| Formula | Symmetry | Theory | Shear modulus μ [GPa] | Elastic modulus (E) [GPa] |
|---|---|---|---|---|
| NiRaO3 | P63/mmc | r2SCAN | 34 | 90 |